DFT results

* Co₈Mo (#139): r2SCAN unit-cell parameter a 7.562 Å, unit cell dimension c 3.568 Å
* SrCaCu4Al6 (P6/mmm): PBEsol V/N 17.2 Å³ per atom
* 15R-SiC (R3m), Nb substituting for Si (site 2 of 5), 1 in 20: PBEsol (remark: doubtful: two programs disagree under PBEsol) substitutional energy 3.41 eV
* Bi5SbTe4S5 (Cm): rev-vdW-DF2 ΔH_mix relative to Bi₅SbTe₉ (Cm) and Bi₅SbS₉ (Cm) 23.63 meV per atom
* lutetium pyrosilicate (#92), neutral vacant silicon site (Va_Si), supercell size: 44 atoms: r2SCAN total spin magnetic moment of the cell 2 Bohr magnetons, largest on-site spin moment 0.672 Bohr magnetons
* GaMnGe (#129), gallium-site mercury (Hg_Ga), on 1 of 8 sublattice sites: HSE06 density of states N(E) averaged over approximately EF ± 0.4 eV 0.256 states/eV per atom, spin polarisation near the Fermi level -0.21 %, total spin magnetic moment of the cell 29.9 Bohr magnetons, largest on-site spin moment 4.035 Bohr magnetons
* manganese ditelluride (#63), manganese-site niobium (Nb_Mn), on 1 of 8 sublattice sites: r2SCAN+rVV10 density of states N(E) averaged over approximately EF ± 0.4 eV 0.319 states/eV per atom, spin polarisation near the Fermi level -10.51 %, total spin magnetic moment of the cell 2.735 Bohr magnetons, largest on-site spin moment 3.676 Bohr magnetons
* NiPd₃Fe₂ (#12): r2SCAN V/N 13.5 Å³ per atom
* PtNa₂Te₂ (#36): HSE06 computed electronic band gap 1.44 eV
* Cu₅Pt₄Ni₂W (#8): SevenNet-l3i5 (machine-learned potential) (remark: doubtful: it relaxed to a cell whose proportions differ from the given one's by over 8%) isotropic shear modulus μ (Hill approximation) 54.28 GPa, aggregate Young's modulus Y (VRH) 148.7 GPa, Γ-point frequency of the computational cell's topmost phonon branch 230.4 1/cm, ΔH_mix relative to WPt₆Cu₅ (Cmmm) and WNi₆Cu₅ (Cmmm) -27.17 meV per atom, ν_VRH 0.369, speed of sound (longitudinal, polycrystalline) 4.248 km s⁻¹
* AgSrTeF (#129): r2SCAN V/N 22.8 Å³ per atom
* ordered Hg₀.₁₂₅Zn₀.₈₇₅S₀.₈₇₅Te₀.₁₂₅ (#6), neutral vacant zinc site (Va_Zn) (site 1 of 7), supercell size: 32 atoms: LDA (remark: doubtful) total spin magnetic moment of the cell 0.000 Bohr magnetons
* MgZrIrIn (F-43m), Cd substituting for In, 1 in 8: r2SCAN unit-cell parameter a 6.597 Å, average distance from the dopant site to its 8 nearest neighbors 2.848 Å, lattice volume change on a per-atom basis 0.024 %
* Zn₂ZrSc, (010) thin film, parent-cubic {110} orientation, thickness of about 14 Å, with replacement of the outermost scandium by yttrium: PBEsol avg. NN distance rNN 2.807 Å, height difference Δz between the highest and lowest atoms 12.31 Å, nearest-neighbor distance between a substituted site and the rest of the film 2.992 Å
* (112̄0)-oriented In₃La₄ surface (#148), film thickness 14.6 Å: HSE06 density of states N(E) averaged over approximately EF ± 0.2 eV 0.639 states/eV per atom
* TiW3 (Fm-3m), (110) surface, 11.1 Å film: HSE06 density of states N(E) averaged over approximately EF ± 0.2 eV 0.696 states/eV per atom
* Mg2ScSbO6 (R3), neutral Mg vacancy (site 2 of 2), 40-atom cell: GW (G₀W₀@r2SCAN) computed largest spacing between adjacent energy levels near the Fermi level 4.479 eV
* GaBiO₃ (#26), neutral vacant oxygen site (Va_O) (site 1 of 3), supercell size: 30 atoms: HSE06 computed largest spacing between adjacent energy levels near the Fermi level 2.024 eV, computed E_LUMO − E_HOMO 2.024 eV
* In₆PAs₂Sb₃ (#156): r2SCAN unit-cell parameter a 4.453 Å, unit cell dimension c 21.89 Å
* Pd₂Ge₃ (#62): HSE06 density of states N(E) averaged over approximately EF ± 0.4 eV 0.190 states/eV per atom
* Cu3AsS4 (P-43m), Co substituting for As, 1 in 4: PBEsol density of states N(E) averaged over approximately EF ± 0.4 eV 0.482 states/eV per atom
* ordered Ge₁.₅Si₃.₅C (#156): GFN1-xTB (tight binding) density of states N(E) averaged over approximately EF ± 0.4 eV 0.145 states/eV per atom
* hafnium germanate (#125), hafnium-site titanium (Ti_Hf), on 1 of 8 sublattice sites: vdW-DF3-opt2 substitutional energy 2.53 eV
* Pt₂B (#194), platinum-site hafnium (Hf_Pt), 6.25% Hf doping: HSE06 density of states N(E) averaged over approximately EF ± 0.4 eV 0.274 states/eV per atom